HSE06 hybrid DFT gives trigonal B6N3AsP2 in P31m (remark: doubtful: it includes the strain energy of another functional's geometry) a B2NP–B2NAs mixing energy (P3m1 endmembers as reference) of -0.827 meV/atom.